Computed values

1. yttrium and molybdenum co-doped ZrO₂, monoclinic P21/c polymorph, 6.25% and 3.12% of cation sites respectively, stress-free, one quasi-random Zr29Y2MoO64 cell: r2SCAN meta-GGA εr^S (static, mean) 20.9, smallest eigenvalue of the static εr tensor at zero strain change 16.8, intermediate principal static dielectric constant (strain-clamped) 21.9, largest principal low-frequency dielectric constant, clamped (fixed strain) 24.0
2. single-silanol-terminated (101) surface of α-cristobalite SiO₂ with a hydroxyl density of 4.9 nm⁻², etch step (*NH)SiF(CH3)2 + HCl(g) → *NH2 + SiClF(CH3)2(g) (HCl breaking the last Si-N back bond), 1.63 nm² cell: transition-state theory on RPBE//r2SCAN+rVV10 (remark: r2SCAN+rVV10 missed its lab check on barriers; a higher saddle may lie on the way; the saddle covers only a later part of the step) decadic logarithm of the barrier-crossing frequency per vacant site in s⁻¹ from the gas at 1 Torr and 25 °C -9.5, decadic logarithm of the barrier-crossing frequency per vacant site in s⁻¹ from the gas at 1 Torr and 250 °C -4.6, decadic logarithm of the barrier-crossing frequency per vacant site in s⁻¹ from the gas at 1 Torr and 600 °C -2.0, log base 10 of the per-second reaction rate constant of the adsorbed species at 25 °C -1.5
3. hydrogen loss from adsorbed CH₃CCH₂ (CH₃CCH₂* → CH₂CCH₂* + H*) on the Mo/Si-terminated (110) slab of tetragonal MoSi₂: rev-vdW-DF2 (remark: this method missed its lab check) activation energy from the adsorbed reactant 0.25 eV
4. vanadium- and lithium-doped TiO₂ anatase (3 V and 1 Li in place of titanium in 16 formula units), lowest arrangement found, stress-free, space group P1, the ideal anatase cell's axes a ≤ b: DFT-LDA (remark: the same calculation in PBEsol on the r2SCAN+rVV10 structure missed its lab check) ε∞ along a 6.90, ε∞ (E ∥ b) 6.70, ε∞ (E ∥ c) 6.29
5. interstitially incorporated Nb in amorphous TiSi, relaxed from the largest voids, mean over sites: PBEsol on r2SCAN geometries (remark: the same calculation in r2SCAN missed its lab check; a learned potential made the glass; single hops understate the barrier to diffusion) energy barrier of the most facile single hop 1.34 eV, E_sol at the saddle point of the easiest hop, referenced to bulk Nb 1.37 eV
6. clean W(110), N atom (bonded to 2 C and Hf, and to W of the surface) of intact adsorbed HfCp(NMe2)3, coverage 0.88 per nm²: PBEsol ΔSCF on r2SCAN+rVV10 geometries (remark: not checked against measurements; partly dissociated, with a bond stretched by over 18%) core-level N 1s binding-energy shift (relative to N bonded to 2 C and Hf in gaseous HfCp(NMe2)3, a mean over 3 such atoms, after adding the adsorbate-free surface's work function) 0.50 eV
7. 4H-SiC (P63mc), Si on C's site next to interstitial F, on the quasi-cubic site of C, net spin 0 μB at charge +3 and 1 μB at charge +2: HSE06 hybrid DFT (remark: one charge is never the lowest (negative U)) mass-weighted structural difference ΔQ = (Σ mi ΔR_i²)^½ between charge states +3 and +2 3.46 amu^½ Å, largest atomic displacement between the +3 and +2 charge states 0.39 angstrom
8. zirconium-doped In₂O₃ (Ia-3) containing 4.8×10²⁰ cm⁻³ of substitutional Zr_In (1.56% of that sublattice), periodic array of neutral dopants, site beside 6 O, at the undoped r2SCAN lattice, site symmetry 2, no spin-orbit coupling: TASK on r2SCAN geometries (remark: not checked against measurements; another form is close in energy, and other methods may prefer it) center of gravity of the zirconium d level in the conduction band referenced to the valence band maximum 5.84 eV, bottom of the Zr d level in the conduction band, measured from the valence band maximum 5.47 eV, Zr d-level top in the CB (relative to VBM) 6.30 eV, occupied fraction of the conduction-band zirconium d level 0.0 %, Zr weight (Zr d level in CB) 42 %
9. hydroxylated hexagonal La2O3(0001), with 10.0 OH per nm², reaction O-H* + LaCp3 → O-La(C5H5)2* + CpH (first ligand exchange), 1.20 nm² cell: r2SCAN+rVV10 change in activation energy on including ZPE, with the adsorbed state as the initial state -0.11 eV, zero-point energy correction to the transition-state energy relative to the separated reactants -0.11 eV, zero-point vibrational energy (ZPVE) correction to the adsorption energy of the reactant before it reacts 0.00 eV, ZPE contribution to the overall reaction energy, with reactants and products both at infinite separation -0.02 eV
10. splitting of Ni(CH₂CHCH₂)₂* into Ni(CH₂CHCH₂)* and CH₂CHCH₂* on the silicon-terminated (111) face of NiSi₂ already carrying 15.6 adsorbed nickel atoms per square nanometer, 1.15 nm² cell: rev-vdW-DF2 (remark: this method missed its lab check on clean surfaces' barriers; an earlier saddle may be higher) reverse Ea relative to isolated adsorbed products 0.15 eV, saddle-point energy with respect to the gaseous reactant -2.40 eV
11. all-amorphous Al₂O₃-on-InGaZnO₄ stack, O atom (bonded to 3 Al at 1.80 to 1.91 Å; 1.9 Å from the defect's centre; 5.2 Å into the amorphous Al2O3 from the interface) at an O vacancy with added 2 F (charge 0; 5.6 Å into the amorphous Al2O3 from the interface) in a stack: r2SCAN ΔSCF on HSE06 geometries (remark: atoms' shifts narrowly missed their lab check; one small model of the interface) O 1s BE shift (reference: mean peak position inside the amorphous Al₂O₃, defect absent) 0.65 eV
12. amorphous In-Ga oxide (In:Ga = 1:1), O atom (bonded to 1 In and 2 Ga; 2.85 Å from the defect) at an O vacancy holding one H (charge -1; as H on metal; the missing O was bonded to 2 In and 1 Ga; nearest metals Ga at 1.9 Å, In at 2.3 Å, In at 2.5 Å, In at 3.6 Å and Ga at 3.7 Å): LAK on r2SCAN geometries (remark: such values missed their lab check; a learned potential made the glass; it may ionize in a larger cell; metals trap two of the electrons, and in HSE06 such forms are almost never as stable as charge +1) ¹⁷O quadrupolar coupling constant C_Q 3.80 MHz
13. the gas-phase dissociation Co(CF3)(CO)3 → Co(CO)3 + CF3: ωB97M-V//ωB97X-D3(BJ) (remark: not checked against measurements; the double hybrid and the other functionals disagree; a ground state's spin is unsure) BDE(0 K) 2.07 eV
14. interstitial molecular O₂ in amorphous gallium zinc oxide (Ga:Zn = 1:2), at a site beside a void where it rests at charge 0 as a triplet O2 molecule, with O bonded to no metal, and O bonded to Zn at 2.49 Å: r2SCAN meta-GGA (remark: a learned potential made the glass; not checked against measurements, and a related check on crystals missed; one site in one model) (0/2-) thermodynamic transition level below the conduction band edge 0.44 eV, (0/-) thermodynamic transition level below the conduction band edge 0.48 eV, (-/2-) thermodynamic transition level below the conduction band edge 0.39 eV
15. H–Ge(100)(2×1) with one Ge–H bond per dimer atom, N atom (in C6H18N3Sn; bonded to 2 C and Sn; one of 3 alike) of the adsorbed product of the step Ge-H* + Sn(NMe2)4 → Ge-Sn(NMe2)3* + HNMe2, coverage 0.78 per nm²: r2SCAN ΔSCF on r2SCAN+rVV10 geometries (remark: its lab check passed, but had no case like this; the product may have lower forms) N 1s core-level binding energy (CLBE, from the surface's pre-adsorption vacuum level, aligned to one measured peak) 402.15 eV
16. bare Ta(110), ordered monolayer of the phosphonic acid C7H9O3P (R-PO(OH)2 → RPO3H* + ½ H2, R = benzyl), 3.72 molecules per nm², 2 per cell: optB88-vdW on rev-vdW-DF2 geometries (remark: this kind of calculation missed its lab check; such changes were mostly too negative; noisy by about 0.05 eV) WF shift vs. uncoated substrate -2.19 eV